Ba2Bi2O5 in P21/c by HSE06 with spin-orbit coupling where it matters, over all directions -> electron band mass 0.61 m₀
ordered In0.5Al0.5N in Pmc21 by r²SCAN, without spin-orbit coupling, over all directions -> electron band mass 0.21 m₀
HfGe2O6 in P42/mnm by HSE06 with spin-orbit coupling where it matters, over all directions -> electron band mass 0.38 m₀
AgPtO2 in P2/m by HSE06 with spin-orbit coupling where it matters, over all directions -> electron band mass 0.59 m₀
Mg3HgO4 in Pmn21 by HSE06 with spin-orbit coupling where it matters, over all directions -> electron band mass 0.35 m₀
Aurivillius-phase strontium bismuth tantalate in Cmc21 by r²SCAN+rVV10 -> electron band mass 0.55 m₀
Al2TeS5 in P1 by r²SCAN+rVV10, without spin-orbit coupling, over all directions -> electron band mass 0.85 m₀
CaAl2SiN4 in I-42m by r2SCAN -> electron band mass 0.38 m₀
CsTlO2 in R-3m by r²SCAN, over all directions -> electron band mass 0.35 m₀
calcium scandate in Pnma by r²SCAN+rVV10 -> electron band mass 1.04 m₀
zirconium silicate in I41/amd by r²SCAN+rVV10 -> electron band mass 3.19 m₀
CBTS in P3121 by r2SCAN -> electron band mass 0.19 m₀
Sr2CaTi3O9 in P4/mmm, carriers: electrons by HSE06 with spin-orbit coupling where it matters, over all directions -> electron band mass 0.67 m₀
CaMn2Bi2 in P21/m by r²SCAN+rVV10 -> electron band mass 0.94 m₀